Calculated properties

the gas-phase dissociation SnCl(NMe2) → Sn(NMe2) + Cl / r2SCAN-D4//ωB97X-D3(BJ) (remark: not checked against measurements) / BDE at 0 K: 4.15 eV
removal of one fluorine atom from an isolated SnH<sub>3</sub>F molecule to leave SnH<sub>3</sub> / r2SCAN-D4//ωB97X-D3(BJ) (remark: not checked against measurements) / BDE at 0 K: 4.96 eV
the gas-phase dissociation SeEtF → SeEt + F / B2GP-PLYP-D3(BJ)//ωB97X-D3(BJ) (remark: not checked against measurements) / BDE at 0 K: 3.41 eV
removal of one fluorine atom from an isolated CH<sub>2</sub>F<sub>2</sub> molecule to leave CH<sub>2</sub>F / PBE0-D3(BJ)//ωB97X-D3(BJ) (remark: not checked against measurements) / BDE at 0 K: 4.97 eV